| Crystal | Space group | System | Functional | Cell volume per atom [Å^3/atom] |
|---|---|---|---|---|
| AgPb3 | I4/mmm | -1.5% biaxial strain in the (100) plane | DFT (PBEsol) | 26.5 |
| tetragonal Ge₃Si₂C | I4̄m2, #119 | - | DFT (PBE) | 18.6 |